First-principles data

We ran PBEsol+DMFT on CrFe2Ni (space group P4/mmm) (at 2.5 GPa) and found that its maximum PM-phase persistent d-shell moment is 1.191 Bohr magnetons, its highest instantaneous on-site magnetic moment of the d electrons is 2.386 Bohr magnetons and its quasiparticle mass enhancement is 2.610.